Relaxed structures from a DFT study of Ca on Al's site next to Si on Al's site in Al2O3 (R-3c)

They can include metastable forms and reference structures, such as a clean host or a free molecule. Learned potentials proposed many of the starting structures, and made any amorphous part.

A periodic cell (Al74CaO114Si, charge -2), relaxed in r2SCAN:
190
Lattice="4.7594 10.9914 -4.332 7.1392 -9.6175 -4.332 -11.8986 -1.3739 -4.332" pbc="T T T"
O -0.731 -1.476 -11.92
O 1.663 0.079 -11.892
O -0.984 1.389 -11.847
Al -0.004 0.017 -11.079
Al 0.001 -2.736 -10.585
Al -2.387 1.375 -10.568
Al 2.376 1.37 -10.65
O -1.651 -2.837 -9.75
O 3.095 -2.846 -9.758
O 5.489 -1.252 -9.754
O 3.304 0.006 -9.766
O 0.729 1.261 -9.765
O 5.489 1.266 -9.763
O 3.103 2.856 -9.775
O -1.618 -5.323 -9.734
O -3.833 -4.108 -9.741
O 0.923 -4.112 -9.744
O -4.037 -1.268 -9.742
O 0.723 -1.262 -9.748
O -1.465 -0.006 -9.74
O -4.033 1.254 -9.73
O -1.652 2.867 -9.734
O -3.829 4.107 -9.739
O 0.922 4.12 -9.749
O -1.644 5.38 -9.742
Al -4.741 -5.497 -8.895
Al 0.024 -5.489 -8.89
Al -2.381 -1.363 -8.906
Al 7.12 -1.358 -8.9
Al 2.376 -1.347 -8.906
Al -4.756 2.742 -8.905
Al 0.015 2.737 -8.906
Al 4.741 2.739 -8.918
Al -2.376 6.848 -8.897
Al -4.797 -8.252 -8.447
Al -2.366 -4.113 -8.417
Al 2.354 -4.093 -8.418
Al -4.778 -0.015 -8.422
Al 0.013 0.007 -8.418
Al 4.739 0.015 -8.42
Al 9.503 0.003 -8.419
Al -2.37 4.115 -8.422
Al 2.38 4.098 -8.418
Al -4.749 8.231 -8.385
O -0.916 -9.624 -7.603
O -3.11 -8.363 -7.603
O -5.481 -6.747 -7.561
O -0.71 -6.733 -7.554
O -3.285 -5.469 -7.554
O 1.461 -5.484 -7.573
O -5.481 -4.23 -7.577
O -0.72 -4.218 -7.573
O 3.938 -4.188 -7.558
O -3.106 -2.637 -7.581
O 1.629 -2.624 -7.581
O 6.41 -2.592 -7.585
O -5.683 -1.381 -7.564
O -0.926 -1.376 -7.584
O 3.841 -1.395 -7.627
O 8.593 -1.365 -7.575
O -3.126 -0.121 -7.591
O 1.648 -0.11 -7.588
O 6.401 -0.096 -7.58
O -5.466 1.492 -7.575
O -0.76 1.491 -7.623
O 4.04 1.493 -7.61
O 8.766 1.476 -7.57
O -3.286 2.744 -7.567
O 1.445 2.749 -7.591
O 6.225 2.745 -7.582
O -5.456 4.025 -7.588
O -0.732 4.014 -7.573
O 4.061 4.039 -7.646
O -7.863 5.623 -7.58
O -3.104 5.598 -7.583
O 1.648 5.594 -7.568
O -5.683 6.863 -7.574
O -0.91 6.866 -7.589
O -3.095 8.102 -7.56
O 8.741 4.008 -7.536
Al 4.749 -2.738 -6.75
Al -7.132 -6.879 -6.741
Al -2.386 -6.88 -6.749
Al 2.388 -6.864 -6.735
Al -4.746 -2.761 -6.742
Al -0.003 -2.737 -6.73
Al 9.52 -2.727 -6.738
Al -2.368 1.35 -6.748
Al 7.132 1.373 -6.732
Al -7.062 1.47 -6.681
Al -4.749 5.505 -6.734
Al -0.009 5.492 -6.734
Al 4.756 5.484 -6.748
Al -2.388 9.621 -6.743
Al 2.381 1.383 -6.55
Al 2.375 -9.62 -6.255
Al -4.753 -5.503 -6.254
Al -2.383 -1.388 -6.266
Al 2.38 -1.363 -6.274
Al 7.126 -1.368 -6.251
Al -0.001 2.747 -6.271
Al 4.778 2.748 -6.298
Al -4.704 2.77 -6.252
Al 7.142 6.826 -6.257
Al -2.384 6.886 -6.258
Al 2.381 6.857 -6.252
Al -0.004 -5.496 -6.244
Al 4.734 -5.457 -6.234
Al -7.074 -1.414 -6.228
Al -9.474 2.829 -6.228
O 3.18 2.727 -5.571
O 3.152 0.048 -5.515
O -1.669 0.085 -5.467
O 0.828 1.38 -5.489
O -1.466 5.53 -5.459
O 3.098 -8.137 -5.409
O 0.925 -6.875 -5.42
O -1.655 -5.608 -5.414
O 3.082 -5.599 -5.411
O -8.786 -4.088 -5.405
O -4.02 -4.019 -5.411
O 0.726 -4.013 -5.405
O 5.489 -3.981 -5.399
O -6.189 -2.783 -5.409
O -1.465 -2.758 -5.416
O 3.296 -2.745 -5.411
O -4.032 -1.497 -5.417
O 0.725 -1.496 -5.407
O 5.485 -1.475 -5.412
O -6.396 0.118 -5.411
O -3.833 1.363 -5.414
O 5.681 1.376 -5.401
O -1.648 2.645 -5.383
O -6.313 2.678 -5.391
O 0.726 4.228 -5.375
O 5.516 4.244 -5.435
O -4.017 4.256 -5.415
O 3.317 5.503 -5.419
O 0.732 6.767 -5.407
O 5.49 6.76 -5.414
O 3.093 8.336 -5.396
O 0.896 9.602 -5.421
O 5.557 -6.795 -5.297
O 7.961 -5.563 -5.322
O -8.677 -1.66 -5.336
O -8.464 1.572 -5.342
Al -9.585 -0.002 -4.736
Al -2.376 -4.138 -4.57
Al 2.383 -4.114 -4.574
Al -4.765 -0.012 -4.569
Al 0.033 0.029 -4.631
Al 4.674 0.016 -4.616
Al 2.466 4.049 -4.645
Al -2.387 4.174 -4.568
Al 4.754 8.241 -4.569
Al 4.739 -8.229 -4.544
Al 2.368 -6.87 -4.089
Al -4.756 -2.761 -4.091
Al 0.001 -2.765 -4.084
Al 4.768 -2.742 -4.101
Al -2.406 1.333 -4.112
Al 0.016 5.546 -4.1
Al 4.79 5.519 -4.099
Al -7.139 1.382 -4.05
O -0.926 -4.14 -3.251
O 3.846 -4.13 -3.252
O -5.502 -1.275 -3.262
O -3.336 -0.033 -3.258
O -0.842 0.971 -3.301
O 1.962 2.865 -3.344
O -1.087 4.392 -3.289
O 1.65 -5.384 -3.247
O -3.115 -2.877 -3.246
O 1.66 -2.88 -3.247
O -0.717 -1.374 -3.193
O 4.037 -1.268 -3.241
O 1.515 -0.022 -3.25
O -5.482 1.264 -3.242
O 4.065 1.272 -3.208
O -3.096 2.852 -3.242
O 3.934 4.19 -3.229
O 1.66 5.38 -3.227
Si 2.42 1.374 -2.764
Ca -0.035 2.756 -2.619
Al 2.413 -1.461 -2.36
Al -2.394 -1.398 -2.411
Al -0.088 -0.067 -1.881
O 0.937 -1.406 -1.08
O -1.727 -0.146 -1.064
O 0.489 1.316 -0.856
